Calculated properties

DD-RSH-CAM run on cubic ordered Mg₀.₁₂₅Zn₀.₈₇₅Se (F4̄3m), substitutional lithium on the magnesium site, atomically ordered alloy (remark: a further charge may be stable; this method missed its lab check) finished: maximum stable charge state = 1 e, lowest charge state that is stable = -1 e
DFT-r2SCAN run on a-InZnO (In:Zn = 5:1), Zn atom (bonded to 4 O; 2.34 Å from the defect) at interstitial H (charge +1; as a hydroxyl; nearest metals Zn at 2.3 Å, Zn at 2.3 Å, In at 2.5 Å, In at 2.6 Å and In at 2.7 Å) (remark: not checked against measurements; a learned potential made the glass; without the cell's charged background, about 0.2 eV higher per unit of positive charge; with the core hole its sign may differ) finished: initial-state Zn 1s binding energy relative to the average for zinc in the defect-free film = -0.06 eV, initial-state Zn 1s core-level shift (CLS) from the same atom's binding energy in the pristine structure = 0.22 eV
r2SCAN+rVV10//rev-vdW-DF2 run on Ru(0001) surface step (CH₃)₂NNH₂(a) → CH₃N(CH₂)NH₂(a) + H(a) (1.9 MeCp/nm² preadsorbed), A = 1.59 nm² (remark: the same calculation in rev-vdW-DF2 missed its lab check on clean surfaces' barriers; any barrier to entering the layer is left out) finished: E_TS relative to the gas-phase reactant = -0.92 eV
DFT-r2SCAN run on an N vacancy near the interface of SiO2 on the polar faces of GaN, 3.2 Å into the GaN from interface 2, the N face, (000-1), of GaN against SiO2, at a site bonded to 4 Ga (remark: one site in one model; a metastable level in HSE06; the same calculation in HSE06 missed its lab check) finished: thermodynamic charge transition level ε(0/-1) referenced to the GaN valence band maximum = 2.33 eV
PBEsol on HSE06 geometries run on diamond cubic Si, iron–gold complex (Feᵢ–Au_Si), charge +1, spin 1, about Cs symmetry, nucleus: Si with 4 Si at 2.34 to 2.40 Å and 1 Fe at 2.57 Å, 2.57 Å from the atom with the most spin (remark: another electronic state than HSE06's; may be spin-contaminated) finished: N↑ − N↓ in the atom's Voronoi cell = 0.039 electrons
harmonic transition-state theory on optB88-vdW//rev-vdW-DF2 run on elementary step IrCl(CO)₃* → IrCl(CO)₂* + CO* on Ir(111) at an Cl precoverage of 6.8 nm⁻², A = 1.03 nm² (remark: the same calculation in rev-vdW-DF2 missed its lab check on clean surfaces' barriers; the layer rearranges into a higher form than its reference, and a lower one may exist; may be too fast, as any rise to the separated fragments isn't counted) finished: log10(k_f/s⁻¹) at 200 °C = 8.1, log10(k_f/s⁻¹) at 300 °C = 8.8, log10(k_f/s⁻¹) at 400 °C = 9.4, log10(reaction probability per collision from the gas) at 300 °C, site blocking by the layer ignored = 0.0
RPBE run on hexagonal Co (P6₃/mmc), (101̄0)[0001] shear loading, all other σ_ij = 0 (remark: not checked against measurements) finished: engineering shear strain at peak shear stress = 8.8 %
TASK run on N vacancy near the interface of a Si₃N₄ layer on the polar faces of GaN, 0.8 Å deep in GaN from interface 2, the N-polar (0001̄) face of GaN in contact with Si₃N₄, coordinated by 3 Ga and 1 Si (remark: one site in one model; shallow levels aren't counted) finished: equilibrium trap charge state with the Fermi level at E_v of GaN = 1 e, stable charge q at the GaN conduction-band edge Fermi level position = -3 e
r2SCAN on HSE06 geometries run on rutile TiO₂ (P4₂/mnm), vacancy–gallium complex (V_O–Ga_Ti), charge 0, spin 1/2, about C1 symmetry, nucleus: O with 3 Ti at 1.85 to 2.02 Å, 2.02 Å from the atom with the most spin (remark: the defect's images may have set the spin's place) finished: ¹⁷O C_Q = 1.15 MHz, N↑ − N↓ in the atom's Voronoi cell = 0.010 electrons
RPBE//r2SCAN+rVV10 run on clean GaAs(001)-c(4×4)β, reaction AsH2C(CH3)3(g) → AsHC(CH3)3* + H* (dissociative adsorption) at the two atoms of one dimer (bare As and bare As), the dimer is the middle one of its block, 1.28 nm² cell (remark: r2SCAN+rVV10 missed its lab check on barriers) finished: activation energy from the adsorbed state = 1.74 eV, E_TS relative to separated reactants = 1.99 eV, overall reaction barrier, maximum energy rise from any state to a subsequent state = 1.99 eV
DFT-HSE06 run on ordered Hf₀.₅Zr₀.₅O₂ (Pc), yttrium–scandium complex (Y_Hf–Sc_Hf), polar orthorhombic phase, Hf and Zr in alternate (001) planes, charge -1, spin 1/2, about C1 symmetry, nucleus: Zr with 7 O at 2.04 to 2.24 Å, 2.14 Å from the atom with the most spin (remark: this charge is never the stable one; the isotropic part lacks core polarization) finished: axial hyperfine parameter b of ⁹¹Zr (defined by A∥ = a + 2b) = 0.36 MHz
DFT-HSE06 run on cubic ordered Mg₀.₂₅Zn₀.₇₅Se (P4̄3m), substitutional cadmium on the zinc site, atomically ordered alloy finished: single stable charge state of the dopant = 0.00 e
r2SCAN+rVV10 run on ZnSnO₃ glass, reaction Sn-O + NH3 → Sn-NH2 + H-O of one molecule with one Sn-O bond, at one typical 2.04 Å bond of the attacked SnO6 unit, leaving O shared by 2 Sn and 1 Zn, its other bonds at 127° and 128° to this one (remark: barely checked against measurements; a learned potential made the glass; other bonds change too; probably about 0.2 eV too low, to judge by coupled cluster on molecules; the search is unsure in glasses with a metal; includes a lasting rearrangement of the glass; a higher saddle may lie on the way) finished: barrier height ΔE‡ relative to the infinitely separated molecule and glass = 2.34 eV
DD-PBE0 on HSE06 geometries run on 4H-SiC, substitutional vanadium on the silicon site next to substitutional phosphorus on the carbon site, 4H polytype, charge +1, spin 1/2, on the quasi-cubic site of C and the quasi-cubic site of Si, about Cs symmetry, nucleus: Si with 3 C at 1.86 to 1.87 Å and 1 P at 2.17 Å, 3.76 Å from the atom with the most spin, mean of 2 alike finished: N↑ − N↓ in the atom's Voronoi cell = 0.006 electrons
HISS + one-dimensional multiphonon theory with HSE06 coupling run on hexagonal La2O3 (P-3m1), Co on La's site, net spin 5 μB at charge +3 and 6 μB at charge +2 (remark: the same atoms are lower as another defect; may be a broken-symmetry spin state; the spin is unsure; the host also self-traps holes; such values missed their lab check badly, and real capture can be far faster) finished: direct multiphonon-emission cross section for valence-band hole capture at 300 K, q = +2 = 2.8e-18 cm²
transition-state theory with Eckart tunneling on ωB97M-V//ωB97X-D3(BJ) run on the gas-phase protolysis Hf(CH3O)4 + CH3SH → Hf(CH3O)3(CH3S) + CH3OH (remark: this method missed its lab check on rates) finished: log10 of the reaction efficiency k/k_coll at 100 °C in the high-pressure limit = -7.6, log10 of the reaction efficiency k/k_coll at 200 °C in the high-pressure limit = -7.0, log10 of the reaction efficiency k/k_coll at 300 °C in the high-pressure limit = -6.6, log10 of the reaction efficiency k/k_coll at 400 °C in the high-pressure limit = -6.2
r2SCAN on r2SCAN+rVV10 geometries run on unsupported (110) slab of rutile TiO₂ (space group P42/mnm) containing 6 cation layers, 2 × 1 lateral supercell, no passivation, Zn_Ti ×1 and V_O ×1 per 38 Å² cell, dopants in the outermost cation plane (remark: the same calculation in r2SCAN+rVV10 missed its lab check) finished: Zn segregation energy relative to the central layer of the film, negative for favorable segregation = -0.322 eV per Zn
DFT-r2SCAN run on a-GaZnO (Ga:Zn = 1:2), O atom (bonded to 1 Ga and 2 Zn; 2.35 Å from the defect) at interstitial H (charge -1; as a hydroxyl; nearest metals Zn at 2.3 Å, Zn at 2.4 Å, Zn at 2.4 Å, Zn at 2.7 Å and Ga at 2.9 Å) (remark: not checked against measurements; a learned potential made the glass; it may ionize in a larger cell; metals trap two of the electrons, and in HSE06 such forms are almost never as stable as charge +1; includes a lasting rearrangement of the glass; without the cell's charged background, about 0.2 eV higher per unit of positive charge; with the core hole its sign may differ) finished: initial-state O 1s binding energy relative to the average for oxygen in the defect-free film = -0.18 eV, initial-state O 1s core-level shift (CLS) from the same atom's binding energy in the pristine structure = 0.23 eV
r2SCAN+rVV10 run on substrate-free film of 10 cation planes cut parallel to (110) from a halite-type ZnO crystal (Fm-3m), 2×2 supercell, 3 H₂O adsorbed on each surface per 51 Å² cell (remark: not checked against measurements) finished: energy relative to bulk wurtzite (P63mc) and isolated H₂O at 0 K = 168.8 meV per cation, E_parent − E_wurtzite, wurtzite being P63mc = 148.0 meV per cation
HSE06 on r2SCAN geometries run on non-crystalline In–Ga–Zn oxide with [In]:[Ga]:[Zn] = 3:1:1, O atom (bonded to 3 In; 2.80 Å from the defect) at an O vacancy (charge +2; the missing O was bonded to 4 In; nearest metals In at 2.2 Å, In at 2.4 Å, In at 2.5 Å, In at 2.8 Å and Zn at 3.3 Å) (remark: such values missed their lab check; a learned potential made the glass; includes a lasting rearrangement of the glass) finished: ¹⁷O C_Q = 5.05 MHz
LC-ωPBE-D3(BJ)/SMD//B3LYP-D4 run on aqueous cleavage of the Si-O bond of SiF-O at a bridgehead of the cage Si(OSiH2O)3SiH (a cluster model of SiO2) by H3PO4, 3 additional explicit H₂O, etchant at 1 mol L⁻¹, associative reaction path (remark: this method missed its lab check) finished: free energy of the pre-reaction complex with respect to the isolated reactants at 25 °C = 31.0 kJ/mol, ΔG_TS1 relative to the sum of the isolated reactants (Si–O bond making, T = 25 °C) = 58.7 kJ/mol, G_rel of the intermediate (adduct, 25 °C, separated reactants as reference) = 45.1 kJ/mol, free-energy change from the separated reactants to the second transition state (Si–O bond scission accompanied by hydrogen transfer) at 25 °C = 55.1 kJ/mol, Gibbs free energy change from the separated reactants to the product complex at 25 °C = 14.4 kJ/mol
rev-vdW-DF2 run on pristine Mo(110), ordered monolayer of the alcohol C4H10O (R-OH → RO* + ½ H2, R = butyl) (remark: this kind of calculation missed its lab check) finished: surface density that minimises the energy per adsorbed molecule (3.58, 4.09 and 4.77 compared) = 3.58 molecules/nm²
HSE06 on r2SCAN geometries run on a-GaZnO (Ga:Zn = 1:1), H atom (neighbours Ga at 1.69 Å (which has 3 O), Zn at 1.83 Å (4 O); nearest O at 2.60 and 2.81 Å) at an O vacancy holding one H (charge 0; as H on metal; the missing O was bonded to 1 Ga and 2 Zn; nearest metals Ga at 1.7 Å, Zn at 2.0 Å, Zn at 2.1 Å, Ga at 2.9 Å and Zn at 3.3 Å) (remark: a learned potential made the glass; it may ionize in a larger cell; this form is never the stable one in HSE06) finished: l = 0 component of the spin population in the atom's PAW augmentation sphere = 0.026 electrons
DD-r2SCAN run on sinoite (Si₂N₂O), nitrogen–nitrogen complex (N_O–N_O), charge-state-specific ground-state geometry (remark: not checked against measurements) finished: Ω_rel at q = 0 = 9.5 Å3, biaxial strain coefficient of the formation energy, (001) plane, tensile strain positive, charge state q = 0 = -169 meV/%, strain derivative of the defect formation energy under uniaxial tension along [100], charge state 0 = -16 meV/%